| crystal | symmetry | theory | theoretical smallest direct gap [eV] |
|---|---|---|---|
| Cd1 O6 Sc2 Sn1 | P6̄m2, No. 187 | PBEsol0 | 0.589 |